Calculated properties

r²SCAN+rVV10 run on C₅H₁₁O₆P (space group P1̄) finished: density-of-states mass of conduction electrons = 1.5 m0, 300 K effective density of conduction-band states NC = 4.4e+19 cm⁻³, ΔE to next CB = 0.69 eV, hole effective mass = 4.1 m0, mh* (DOS) = 3.8 m0, valence-band effective DOS at room temperature = 1.9e+20 cm⁻³